First-principles data

According to DFT-PBEsol, alpha-Zn2V2O7 (uniaxial strain ε = -1.5% along [001]) (remark: without LO-TO splitting) has a highest Γ-point phonon frequency of 965 cm-1.

According to AM05, Mg2Pd2Al (space group Immm) (under uniaxial strain of +1.5% in the [001] direction, other dimensions fixed) has a density of states within about 0.2 eV of the Fermi energy of 0.384 states/eV per atom.

At the r2SCAN+D3(BJ) level, MgZnPb2Br8 (space group C2/m) (uniaxial strain ε = -3% along [010]) shows a min. optical phonon freq. at Γ (imag. as negative) of 29.01 cm-1.

According to PET-OMat-S+D3(BJ) (machine-learned potential), MgCdSeS (space group Pc) has a bulk modulus of 45 GPa.

According to DFT (r2SCAN), GaAl3B2P6 (space group P3m1) has a directional harmonic mean hole mass ⟨1/m_h*⟩⁻¹ of 0.371 m_e.

According to MACE-MPA-0 (machine-learned potential), NaNiCl3 (space group R-3) has a min. optical phonon freq. at Γ (imag. as negative) of 93.74 cm-1.

According to DFT-PBEsol, MgInAlO4 (space group R3m) has a static k value of 9.

At the DFT (r2SCAN) level, Ru3Rh (space group P6_3/mmc) shows an electrical resistivity at 300 K of 9 μΩ cm.